Calculated properties

Formula; Symmetry; System; Theory; Remark; Result
Ga8PAs5Sb2; Pmm2, #25; germanium replacing arsenic (Ge_As) (site 2 of 3), substituted fraction x = 1/10; PET-OMAD-S (machine-learned potential); -; substitution energy E_sub 0.90 eV
Ir2Co3Ag; P3m1, #156; -; SevenNet-0 (machine-learned potential); -; "elastic constant C44 41.12 GPa; Poisson's ratio ν_H in the Hill approximation 0.374; polycrystalline longitudinal sound velocity 4.628 km s⁻¹; shear sound speed (polycrystalline) 2.075 km s⁻¹; Debye temperature from elastic constants 293.9 K"
La4Co2PdAuC2; I4/mmm, #139; -; DFT (PBEsol); -; compression modulus 104 GPa
SrMg2PtIn; I4mm, #107; (100) slab, 8.7 Å thick film; r2SCAN meta-GGA; -; N(E) within ~0.2 eV of E_F 0.573 states/eV per atom
SrTl3; Pm-3m, #221; (111) slab, 11.3 Å thick film; DFT (PBEsol); doubtful: the cells may differ in a second way, such as a distortion that only some of them made, so their differences needn't come from the stated change; N(E) within ~0.2 eV of E_F 0.787 states/eV per atom
Y4PSe2S; P2/m, #10; -; DFT-LDA; -; N(E) within ~0.4 eV of E_F 0.380 states/eV per atom
HfTi2Rh4In; C2/m; -; HISS; -; N(E) within ~0.4 eV of E_F 0.439 states/eV per atom
HfZrTa2Te8; P-3m1, #164; neutral tantalum-site vacancy (V_Ta), simulation box of 36 atoms; vdW-DF; -; N(E) within ~0.4 eV of E_F 0.479 states/eV per atom
Zr6MoAg; C2/m, #12; rhenium replacing molybdenum (Re_Mo), substituted fraction x = 1/4; r2SCAN meta-GGA; -; substitution energy E_sub -0.65 eV
AlB2-type NbB2; P6/mmm; neutral B vacancy, 24-atom cell; AM05; -; N(E) within ~0.4 eV of E_F 0.291 states/eV per atom
Ti5Co3; P4/mmm, #123; nickel replacing cobalt (Ni_Co) (13-fold site), substituted fraction x = 1/12; r2SCAN+rVV10; -; "N(E) within ~0.4 eV of E_F 0.779 states/eV per atom; spin polarization near the Fermi level 15.37 %; net spin magnetisation per cell 7.535 μ_B; largest local magnetic moment (spin contribution) 1.371 μ_B"
Ti2MnFePt2Al2; P-4m2, #115; ruthenium replacing iron (Ru_Fe), substituted fraction x = 1/4; r2SCAN meta-GGA; -; substitution energy E_sub -0.97 eV
Ni4Zn; I4/m; -; vdW-DF2; -; net magnetization 0.25 Bohr magnetons per atom
BaAs2O6; C2/c, #15; germanium replacing arsenic (Ge_As) (6-fold site), substituted fraction x = 1/8; DFT (PBEsol); -; "theoretical max. energy gap near E_F 3.328 eV; theoretical ε(lowest unoccupied) − ε(highest occupied) 0.000 eV"
TaN; P-62m; Ga substituting for Ta (6-fold site), 1 in 18; r2SCAN+SOC; -; substitution energy E_sub 4.34 eV
Au3Ag2In; P-6m2, #187; (11-20) slab, 7.4 Å thick film; HSE06 hybrid DFT; doubtful: it includes the strain energy of another functional's geometry; E_surf 0.71 J/m^2
spinel CdIn2O4; -; antimony replacing indium (Sb_In), substituted fraction x = 1/8; r2SCAN meta-GGA; -; "lattice constant a 9.255 angstrom; mean dopant–neighbour distance over the 6 closest atoms 2.239 angstrom; volume change per atom 1.767 %"
SnSi4Ge4C; Cm, #8; -; r2SCAN meta-GGA; -; "nearest-neighbor distance averaged over Si atoms 2.193 angstrom; nearest-neighbor distance averaged over Ge atoms 2.373 angstrom"
SrLu2O4; I4_1/amd, #141; sulfur replacing oxygen (S_O), substituted fraction x = 1/16; HSE06 hybrid DFT; doubtful: it includes the strain energy of another functional's geometry; substitution energy E_sub 2.69 eV
Ti2Al; P6_3/mmc, #194; (10-10) slab, 15.6 Å thick film; DFT (PBEsol); -; N(E) within ~0.2 eV of E_F 1.452 states/eV per atom
MnBiS2Br; C2/m, #12; (100) slab, 18.7 Å thick film; HISS; not the ground state; largest local magnetic moment (spin contribution) 4.667 μ_B
Ag3PO3; R3c, #161; -; HSE06@PBE; -; theoretical VBM–CBM gap 1.95 eV
Hf5Ru3; P4/mmm; Au substituting for Ru (site 1 of 2), 1 in 12; DFT (PBEsol); -; substitution energy E_sub 0.46 eV
LaZrNi4Ga2; P-6m2, #187; -; PET-OMat-S (machine-learned potential); -; ΔH_f -0.53 eV/atom